{"formula": "AuAgIn2Sn6", "sg": "C2", "xc": "DFT-PBEsol", "density ρ [g cm⁻³]": 8.389, "average nearest-neighbour interatomic distance [angstrom]": 2.846, "a-axis lattice constant [angstrom]": 6.604, "b lattice parameter [angstrom]": 11.84, "cell parameter along the c axis [angstrom]": 6.318, "cell angle beta (conventional cell) [°]": 91.81}
{"formula": "TiCoPtRu", "sg": "Pmmm", "xc": "DFT-PBEsol", "density ρ [g cm⁻³]": 12.74, "average nearest-neighbour interatomic distance [angstrom]": 2.612, "a-axis lattice constant [angstrom]": 3.647, "b lattice parameter [angstrom]": 3.740, "cell parameter along the c axis [angstrom]": 3.851, "average nearest-neighbor distance at the 12-coordinate Ru site [angstrom]": 2.649}